formula  symmetry  theory  ΔEf [eV atom⁻¹]
AlInGa2Sb4  #16  PET-OMat-S (machine-learned potential)  0.0
Eu2IrPd3Si4  #21  PBE+U  -0.8